Calculated properties

InGaZnO4 quenched into the amorphous state at 270 K ps⁻¹, Ga atom (neighbours O at 1.84, 1.86, 1.87 and 1.97 Å; nearest metal Zn at 2.90 Å; 1.86 Å from the defect) at an O vacancy (charge +1; the missing O was bonded to 2 In, 1 Ga and 1 Zn; nearest metals Ga at 1.9 Å, Zn at 2.0 Å, In at 2.2 Å, In at 2.3 Å and In at 3.7 Å) / LAK on r2SCAN geometries (remark: a learned potential made the glass; it may ionize in a larger cell; this form is never the stable one in HSE06) / atomic s spin population ρs in the PAW sphere: 0.011 electrons / p spin population ρp inside the atom's PAW sphere: 0.009 electrons / d component of the site-projected spin magnetisation (PAW sphere): 0.005 electrons
In-Zn-O in the amorphous phase (In:Zn at. ratio 5:1), In atom (neighbours O at 2.09, 2.11, 2.15, 2.15 and 2.31 Å; nearest metal In at 3.09 Å; 2.41 Å from the defect) at an O vacancy (charge +1; the missing O was bonded to 3 In; nearest metals In at 2.3 Å, In at 2.4 Å, In at 2.8 Å, In at 3.0 Å and In at 3.2 Å) / DFT (r2SCAN) (remark: a learned potential made the glass; it may ionize in a larger cell; this form is never the stable one in HSE06) / atomic s spin population ρs in the PAW sphere: 0.008 electrons / p spin population ρp inside the atom's PAW sphere: 0.005 electrons / d component of the site-projected spin magnetisation (PAW sphere): 0.004 electrons